Calculated properties

HfAl₂O₅ in the amorphous state, reaction Hf-O + H2 → Hf-H + H-O of one molecule with one Hf-O bond, for one 2.11 Å bond chosen as representative, with 7 O around the Hf under attack and 2 Al plus 1 Hf around the leaving O, at 100° and 101° to the bond by PBE0-D3(BJ) on r²SCAN+rVV10 geometries (remark: a learned potential made the glass; the attacked bond doesn't fully break) -> calculated gamma-point energy gap of the simulation cell at the TS geometry 5.93 eV, calculated cell bandgap at the Γ point after the reaction 5.76 eV
polar Pca2₁ Hf₀.₅Zr₀.₅O₂ containing Sr on 6.25% of cation sites together with compensating O-site vacancies on 3.12% of O sites, (001) film, 0% biaxial strain, Hf₁₅Zr₁₅Sr₂O₆₂ SQS cell, homogeneous polarization switching with polar and spacer layers interchanged by HSE06 on r²SCAN+rVV10 geometries (remark: not checked against measurements) -> energy barrier to polarisation reversal, ΔEb 56.5 meV per formula unit
diffusion of the interstitial Cu along the Σ7 (321)[-111] symmetric tilt grain boundary in rock-salt TiN by RPBE (remark: not checked against measurements; a path might leave an antisite behind; may depend on the cell's width) -> migration activation energy Ea,m parallel to [14̄5] 3.66 eV, migration barrier along the easiest direction, referenced to bulk 1.13 eV, migration barrier in the easiest direction minus the bulk's, plus the segregation energy -4.31 eV
the reaction CH3C(CH2)(CH3)NH2* → CH3C(CH)(CH3)NH2* + H* on W(110) by r²SCAN+rVV10//rev-vdW-DF2 (remark: the same calculation in rev-vdW-DF2 missed its lab check) -> Ea from the adsorbed reactant 0.46 eV
ScF₃(100) slab at its fivefold-coordinated site, reaction ScI2* + F* → Sc vacancy + ScFI2(g) at a top Sc atom (originally bonded to 5 F), periodic surface cell, 1.62 nm² in area by RPBE//r²SCAN+rVV10 (remark: not checked against measurements; a state may be metastable; includes a rearrangement of the surface; the vacancy's form may be peculiar to r2SCAN+rVV10) -> E_des(etch product) 3.91 eV
a bilayer of α-In2Se3-type Al2Te3 (fourfold side down) in AbBcA BaAcB stacking, sites lettered from the bottom, anions in capitals by optB86b-vdW (remark: not checked against measurements; rough, as the gap is nearly or fully closed; sensitive to the choice of valence shells) -> distance from the top atomic plane of the lower layer to the bottom atomic plane of the upper layer 3.438 Å
dissociation of adsorbed TaI₅ into adsorbed TaI₄ and I on the H-covered, Al-terminated Al₃Ta(110) surface (17.2 H nm⁻²), slab area 1.4 × 10⁻¹⁴ cm² per cell by rev-vdW-DF2 (remark: this method missed its lab check on clean surfaces' barriers; the surface itself rearranges; the search may have missed a lower arrangement of the layer; may include a further rebuilding of the surface; it binds differently on the clean surface) -> transition-state energy relative to that on the clean surface, both referenced to the gas phase 0.70 eV
N₆Ta₅ (P6₃/mcm), V_N–F complex by RPBE on rescaled r²SCAN geometries (remark: not checked against measurements; the real crystal is probably full of vacancies, unlike this ideal one) -> common logarithm of the vacancy content per matrix atom that puts half of the F in F–vacancy complexes at 100 °C -37.1, common logarithm of the vacancy content per matrix atom that puts half of the F in F–vacancy complexes at 400 °C -20.8, common logarithm of the vacancy content per matrix atom that puts half of the F in F–vacancy complexes at 800 °C -13.3
Ta4N5 (I4/m), dissolved Y, rich limits set by the pure elements or spontaneous vacancies, ignoring other compounds by r2SCAN (remark: not checked against measurements; this route is in doubt) -> equilibrium activation energy for diffusion by the interstitial mechanism, relative to its most stable site (Ta-rich limit) 5.34 eV, equilibrium activation energy for diffusion by the interstitial mechanism, relative to its most stable site (N-rich limit) 7.30 eV
Al₃GaP₄ (P4̄3m), Al-site Cd, ordered alloy by r2SCAN -> no. of unpaired electrons for defect charge 0 1, no. of unpaired electrons for defect charge -1 0.0, Cd site-projected magnetic moment inside the PAW augmentation sphere, defect charge 0 0.05 μB
Ir(111) with no preadsorbed species, band of the antisymmetric deformation of CH3 bonded to C (4 modes per cell) at the reacting site after the step ZnEt* → Zn* + Et* (earlier: ZnEt2 dissociates at its bond to Et), computational cell 1.0 nm² in area by rev-vdW-DF2 (remark: not checked against measurements; the product may have lower forms) -> IR band intensity per simulation cell (electric field along the surface normal) 2.7 km/mol
monoclinic HfO₂ (P2₁/c), Hf-site W complexed with a missing O atom, charge 0, spin 1, on the O site with 4 Hf at a mean 2.20 Å, about C1 symmetry, nucleus: O with 1 W at 2.16 Å and 3 Hf at 2.17 to 2.20 Å, 2.16 Å from the atom with the most spin by HSE06 -> principal component of A(¹⁷O) with the smallest absolute value 0.87 MHz, ¹⁷O HFC principal value Aii (second largest in magnitude) -2.00 MHz, principal component of A(¹⁷O) with the largest absolute value 6.85 MHz, core-polarisation term of the isotropic ¹⁷O HFCC 0.95 MHz
N₂TaTi (I4₁/amd), vacancy-assisted Bi migration, ordered alloy, substitutional on the N site, paired with a N vacancy by PBEsol on r²SCAN geometries (remark: the same calculation in r2SCAN missed its lab check; diffusion in real samples may be far faster) -> equilibrium-vacancy diffusion activation energy with the chemical potential set by N₂ 4.17 eV
rutile O₂Ti, Ti-site vanadium, charge -1, spin 1, about D2h symmetry, nucleus: Ti with 6 O at 1.92 to 2.02 Å, 3.54 Å from the atom with the most spin, mean of 4 alike by DD-PBE0 on HSE06 geometries -> net spin within the atom's Voronoi cell 0.019 electrons
amorphous In-Ga-Zn oxide (In:Ga:Zn = 1:3:6), Zn atom (bonded to 5 O; 3.45 Å from the defect) at an O vacancy holding one H (charge -1; as H on metal; the missing O was bonded to 1 In, 1 Ga and 2 Zn; nearest metals Zn at 1.5 Å, Ga at 1.7 Å, Zn at 2.0 Å, In at 2.6 Å and Ga at 3.5 Å) by r2SCAN (remark: such values missed their lab check; a learned potential made the glass; metals trap two of the electrons, and in HSE06 such forms are almost never as stable as charge +1) -> QCC C_Q for Zn-67 13.1 MHz, electric field gradient asymmetry parameter 0.81
non-crystalline In–Ga–Zn oxide with [In]:[Ga]:[Zn] = 3:1:2, O atom (bonded to 3 In and 1 Zn; to 2 In and 2 Zn without the defect; 2.77 Å from the defect) at interstitial H (charge -1; as H on metal; nearest metals Zn at 1.6 Å, Zn at 1.8 Å, Zn at 3.0 Å, Zn at 3.6 Å and Ga at 3.7 Å) by r2SCAN (remark: such values missed their lab check; a learned potential made the glass; usually not the lowest form at this charge; includes a lasting rearrangement of the glass; the sign means little, as η is near 1) -> C_Q (e²qQ/h) of ¹⁷O 1.69 MHz, electric field gradient asymmetry parameter 0.94
Hf(NMe2)4 adsorbed on AlN(0001), with three F for every four top Al atoms, molecular adsorption, coverage 1.00 nm⁻² by r²SCAN+rVV10 (remark: not checked against measurements; partly dissociated, with a bond stretched by over 18%; the slab has an unscreened polarization field; a bond of the surface opens) -> adsorption energy, negative when adsorption is favourable -5.26 eV
P segregated to the coincidence interface between Ir(111) and TiN(001), substitution at the most open Ir site, coverage one solute per 1.02 nm², 16 and 11 surface cells matched, relative rotation 4.3°, TiN strained 3.6% and 0.3% by r2SCAN (remark: not checked against measurements; an idealized interface, with no sites tried inside the TiN) -> E_seg relative to a substitutional site in bulk Ir (negative if bound) -0.86 eV
zircon-type O₄SiZr, Zr-site La complexed with O-site N, charge +1, spin 1/2, about C1 symmetry, nucleus: Zr with 8 O at 2.08 to 2.33 Å, 4.25 Å from the atom with the most spin by HSE06 (remark: a lower, rearranged state exists; the isotropic part lacks core polarization) -> axial hyperfine parameter b of ⁹¹Zr (defined by A∥ = a + 2b) -2.39 MHz
H-terminated diamond(100)-(2×1), one H per dimer atom, at an adsorbed HF density of 1.0 per nm², periodic surface cell, 1.01 nm² in area by HSE06//r²SCAN+rVV10 (remark: a rebuilt layer, which a real surface needn't reach; r2SCAN+rVV10 missed its lab check on level shifts) -> highest occupied energy level in the top half of the slab with respect to vacuum -5.15 eV, conduction band edge of the slab's upper half on the absolute (vacuum) scale -0.56 eV
elementary step SiH₄* → SiH₃* + H* on the Si termination of tetragonal WSi₂(112) at 14.5 nm⁻² O precoverage, slab area 1.24 × 10⁻¹⁴ cm² per cell by optB88-vdW//rev-vdW-DF2 (remark: the same calculation in rev-vdW-DF2 missed its lab check on clean surfaces' barriers; the surface itself rearranges; the layer rearranges into a lower form than its reference; the layer has a lower arrangement that the search missed; the barrier may be too high, as the path starts above the reactants' lowest state; the layer rearranges into a higher form than its reference, and a lower one may exist; may include a further rebuilding of the surface) -> activation energy of the reverse reaction from the separately adsorbed products 2.24 eV
a single Al adatom on V(110) by PBEsol (remark: the same calculation in r2SCAN+rVV10 missed its lab check on metal adatoms) -> adatom adsorption energy, E_ads = E(slab+atom) − E(slab) − E(atom) -3.801 eV
4H-SiC (P63mc), Al on Si's site next to Mg on Si's site, 4H polytype, charge -1, spin 1, on the hexagonal site of Si and the quasi-cubic site of Si, about Cs symmetry, nucleus: Mg with 4 C at 2.06 to 2.15 Å, part of the defect, 2.13 Å from the atom with the most spin by HSE06 (remark: the isotropic part lacks core polarization) -> smallest-magnitude principal value of the ²⁵Mg hyperfine tensor 2.67 MHz, principal value of A(²⁵Mg) with the second-largest magnitude 4.48 MHz, ²⁵Mg principal hyperfine coupling constant of largest magnitude 8.97 MHz
amorphous-phase Al₃V, melt-quenched, FM initial guess, ions held fixed by LDA + Kubo-Greenwood on PBEsol geometries (remark: the same calculation in PBEsol missed its lab check on glasses; a learned potential made the glass) -> single-channel residual resistivity for spin along the starting moments 330 μΩ cm, residual resistivity of the spin channel antiparallel to the starting moments 330 μΩ cm
amorphous indium-gallium oxide (2:1 In:Ga), O atom (bonded to 4 In; 2.93 Å from the defect) at an O vacancy holding one H (charge +1; as H on metal; the missing O was bonded to 2 In and 1 Ga; nearest metals Ga at 1.9 Å, In at 2.1 Å, In at 2.7 Å, In at 3.3 Å and In at 3.5 Å) by r2SCAN (remark: such values missed their lab check; a learned potential made the glass) -> C_Q (e²qQ/h) of ¹⁷O 1.94 MHz, electric field gradient asymmetry parameter 0.57
(0001)-oriented α-Al₂O₃ with its surface hydroxylated to 15.3 bridging OH per nm², N atom (in a molecule with no bond to the surface; bonded to 2 C and Zr; accepting an H bond from O; one of 3 alike) of intact adsorbed ZrCp(NMe2)3, adsorbate coverage of 0.73 per nm² by HSE06 ΔSCF on r²SCAN+rVV10 geometries (remark: not checked against measurements) -> N 1s core-level shift (CLS) vs. gas-phase CpZr(NMe2)3 N bonded to 2 C and Zr, mean of 3 alike atoms -0.98 eV
displacement of 2 H₂O from aqueous [Mn(C₂O₄)(H₂O)₄] by C₂O₄²⁻ to form [Mn(C₂O₄)₂(H₂O)₂]²⁻, ligand, in any protonation state: oxalate by r²SCAN-D4/SMD//B3LYP-D4 with no outer waters (remark: the same calculation in ωB97M-V/SMD missed its lab check; the method's mean absolute error on like measurements is 10.1 log units) -> log10 K_assoc at T = 25 °C 8.6
Si-Si bond cleavage in SiH(SiH₃)₂-SiH₃ (a cluster model of silicon) by OH⁻ in aqueous solution, 1 M etchant, 2 more waters treated explicitly, associative channel by PBE0-D3(BJ)/SMD//B3LYP-D4 (remark: this method missed its lab check; the change with temperature is unreliable) -> log10 of the Eyring rate constant per bond (s⁻¹) at 80 °C and 1 M etchant 3.9
bixbyite In2O3 (Ia-3), Mo on In's site, charge +1, spin 1, on the In site with 6 O at a mean 2.19 Å, about C2 symmetry, nucleus: In with 6 O at 2.13 to 2.28 Å, 3.85 Å from the atom with the most spin, mean of 2 alike by DD-PBE0 on HSE06 geometries (remark: rough, as it's sensitive to the k-mesh; the isotropic part lacks core polarization) -> indium-115 isotropic HFC constant 22.0 MHz, axial component of the ¹¹⁵In hyperfine tensor, (A∥ − a_iso)/2 0.97 MHz
Ru (P63/mmc), ordered alloy with Cu on 1 of 16 Ru sites, neutral Ru15Cu cell of symmetry P-6m2, in tension along [0001], other stresses relaxed by RPBE -> true tensile stress at 1% strain 4.53 GPa, true tensile stress at 2.5% strain 10.8 GPa, true tensile stress at 5% strain 19.9 GPa, true tensile stress at 7.5% strain 26.4 GPa, true tensile stress at 10% strain 29.3 GPa, true tensile stress at 12.5% strain 29.5 GPa
additional gallium atom in the amorphous Zn₂SiO₄ matrix, defect charge +3, EF at mid-gap, mean over cells (lowest-energy site in each) by DD-PBE0 on r²SCAN geometries (remark: not checked against measurements; a learned potential made the glass) -> solution energy with a gas-phase Ga atom as reference -5.28 eV
breakup of surface-bound CH₃OH into adsorbed CH₃ and OH fragments on the (110) face of molybdenum already carrying 3.6 PF₃ per square nanometer, slab area 1.12 × 10⁻¹⁴ cm² per cell by harmonic transition-state theory on optB88-vdW//rev-vdW-DF2 (remark: the same calculation in rev-vdW-DF2 missed its lab check on clean surfaces' barriers; any barrier to entering the layer is left out) -> log10 of the reactive sticking probability at 300 °C, assuming no blocking by the layer -1.1